DFT results

When hafnium tungsten oxide (HfWO₄) (P2₁/c) is calculated with r²SCAN, the magnetization M is 0.00 μB per atom.
We ran r²SCAN on magnesium silicide (Mg₄Si) (P4/nmm) and found that its V/N is 21.9 Å3/atom.
We ran HSE06 on cobalt fluoride (CoF₂) (Pbcn) and found that its calculated bandgap energy is 4.95 eV.
We ran r²SCAN on strontium beryllium silicide (Sr₄Be₃Si₂₀) (Pm3̄n) and found that its V/N is 19.5 Å3/atom.